Crystal & System & Method & Remark & Result \\
\hline
amorphous SiO$_{2}$ surface bearing 4.1 OH groups per nm² & reaction [C4H7O2]* + Hf(NMe2)4 → NMe2* + [C4H7O2]Hf(NMe2)3 (Hf(NMe2)4 = tetrakis(dimethylamido)hafnium) at a full inhibitor layer of butanoic acid (bound by nPrCOOH + OH* → C4H7O2* + H2O; 3.4 per nm²), less one molecule per cell,, A = 1.45 nm² per cell & r2SCAN+rVV10 & an unconfirmed saddle; one patch of a glass that a learned potential made; the slab has a lower form & q$_{B}$(reacting Si, TS) from Bader charge analysis 3.30 e; q$_{B}$(reacting O, TS) from Bader charge analysis -1.32 e; q$_{B}$(reacting Hf, TS) from Bader charge analysis 2.47 e; q$_{B}$(reacting N, TS) from Bader charge analysis -1.23 e \\
amorphous Si3N4 with 4.3 NH2 and 4.3 NH per nm² & reaction MoOF4 → MoOF3* + F* at a full inhibitor layer of acetylacetone (enol) (bound by Hacac + NH2* → C5H7O2* + NH3; 3.4 per nm²), less one molecule per cell,, 1.16 nm² cell & r2SCAN+rVV10 & an unconfirmed saddle; one patch of a glass that a learned potential made; other bonds change too; the slab has a lower form & q$_{B}$(reacting Si, TS) from Bader charge analysis 3.15 e; q$_{B}$(reacting N, TS) from Bader charge analysis -1.19 e; q$_{B}$(reacting Mo, TS) from Bader charge analysis 2.87 e; q$_{B}$(reacting F, TS) from Bader charge analysis -0.86 e \\